Calculations on the (100) surface of TiCu2 in Cmcm (11.8 Å thick film) with EAM (force field) yield a surface energy of 1.61 J/m2.

With HSE06, we obtain for the (11-20) surface of WMo2CrN4 in P-6m2 (4.2 Å film) (remark: doubtful: it includes the strain energy of another functional's geometry) a surface energy of 2.57 J/m2.

Calculations on the (110) surface of MnNi2Ga3 in P4/mmm (5.8 Å thick film) with PBEsol yield a surface energy of 1.52 J/m2.

With EAM (force field), we obtain for the (010) surface of PtAuAg2 in C2/m (4.2 Å thick film) a surface energy of 1.50 J/m2.

With WC, we obtain for the (11-20) surface of Co3Al in P-6m2 (7.7 Å thick film) (remark: doubtful: it includes the strain energy of another functional's geometry) a surface energy of 2.67 J/m2.

With r2SCAN, we obtain for the (11-20) surface of CsCaSbCl6 in P312 (14.0 Å film) a surface energy of 0.18 J/m2.

Calculations on the (100) surface of ZrNiCuSi2 in I-4m2 (3.7 Å thick film) with PBEsol yield a surface energy of 2.26 J/m2.

With HSE06, we obtain for the (11-20) surface of Mo3Ru2Ni in P-6m2 (6.8 Å thick film) (remark: doubtful: it includes the strain energy of another functional's geometry) a surface energy of 2.72 J/m2.

Calculations on the (110) surface of Y2RuNi in P4/mmm (7.1 Å thick film) with PBEsol yield a surface energy of 1.60 J/m2.

With HSE06, we obtain for the (010) surface of KTl2Br3 in Immm (13.1 Å thick film) a surface energy of 0.08 J/m2.

Calculations on the (010) surface of CaHOAt in C2/m (8.3 Å thick film) with TM (remark: doubtful: it includes the strain energy of another functional's geometry) yield a surface energy of 0.38 J/m2.

With SevenNet-0 (machine-learned potential), we obtain for the (10-11) surface of AlB2-type VB2 in P6/mmm (15.6 Å film) a surface energy of 1.95 J/m2.

Calculations on the (0001) surface of GaP in R-3m (12.7 Å thick film) with PET-MAD-S 1.6 (machine-learned potential) yield a surface energy of 1.55 J/m2. Experimentally, GaP (F-43m) has a surface energy of 2.6 J/m² (single crystal, (100) face, indentation bend fracture).

With HSE06, we obtain for the (10-10) surface of Pt3Pd in P6_3/mmc (9.4 Å thick film) (remark: doubtful: it includes the strain energy of another functional's geometry) a surface energy of 1.16 J/m2.

Calculations on the (110) surface of Rb2KCoH6 in Fm-3m (8.8 Å film) with r²SCAN+rVV10 (remark: doubtful: it includes the strain energy of another functional's geometry) yield a surface energy of 0.55 J/m2.

Calculations on the (11-20) surface of ordered GeS0.2Se0.6Te0.2 in R3m (5.9 Å thick film) with r2SCAN yield a surface energy of 0.32 J/m2.

Calculations on the (100) surface of Hf2PdSi2 in C2/m (17.9 Å film) with HISS (remark: doubtful: it includes the strain energy of another functional's geometry) yield a surface energy of 2.26 J/m2.

With r2SCAN, we obtain for the (101) surface of Ta2Ru3Al in P4/mmm (11.8 Å thick film) a surface energy of 3.02 J/m2.

Calculations on the (001) surface of ZrNbSb in I4/mmm (14.9 Å thick film) with r2SCAN yield a surface energy of 1.01 J/m2.

With r²SCAN+SOC, we obtain for the (10-10) surface of Mg2Ga in P-62m (20.1 Å thick film) (remark: doubtful: it includes the strain energy of another functional's geometry) a surface energy of 0.81 J/m2.

Calculations on the (010) surface of ordered Hg0.25Zn0.75Te in Cm (4.4 Å thick film) with MACE-MPA-0 (machine-learned potential) yield a surface energy of 0.13 J/m2.

With r²SCAN+SOC, we obtain for the (001) surface of ScIrGa2 in P2_1/m (14.4 Å thick film) a surface energy of 1.27 J/m2.

Calculations on the (001) surface of RuGa2 in Fddd (6.5 Å thick film) with PBEsol yield a surface energy of 1.90 J/m2.

Calculations on the (100) surface of TaV4Ga3 in Immm (8.5 Å thick film) with r²SCAN+SOC (remark: doubtful: it includes the strain energy of another functional's geometry) yield a surface energy of 2.19 J/m2.

With r2SCAN, we obtain for the (010) surface of K2Ag2GeSe4 in Fddd (13.7 Å thick film) a surface energy of 0.26 J/m2.

Calculations on the (100) surface of Sc5HfN4 in C2/m (6.7 Å thick film) with SG4 (remark: doubtful: it includes the strain energy of another functional's geometry) yield a surface energy of 1.27 J/m2.

Calculations on the (100) surface of Ru2CuAl3 in Pmma (10.4 Å thick film) with PET-OMAD-S (machine-learned potential) yield a surface energy of 2.04 J/m2.

Calculations on the (100) surface of Zr2Rh2In in P4/mbm (3.7 Å film) with HSE06 (remark: doubtful: it includes the strain energy of another functional's geometry) yield a surface energy of 1.83 J/m2.

With PBEsol, we obtain for the (100) surface of Pt5Cu in C2/m (17.4 Å thick film) a surface energy of 2.13 J/m2.

Calculations on the (001) surface of K2TiBr4I2 in C2/m (6.2 Å thick film) with HSE06 yield a surface energy of 0.04 J/m2.

With r²SCAN+rVV10, we obtain for the (001) surface of WNiSi in Pnma (3.5 Å film) (remark: doubtful: it includes the strain energy of another functional's geometry) a surface energy of 2.79 J/m2.

With r²SCAN+SOC, we obtain for the (100) surface of Ir3Pt in I4/mmm (3.8 Å film) (remark: doubtful: it includes the strain energy of another functional's geometry) a surface energy of 2.70 J/m2.